First-principles data

Crystal	Space group	Theory	Remark	Mixing enthalpy with respect to P4/mmm BaSrTi2O6 and P4/mmm BaCaTi2O6 [meV per atom]
Ba2SrCaTi4O12	I4/mmm	DFT-PBE	doubtful: it includes the strain energy of another functional's geometry	0.992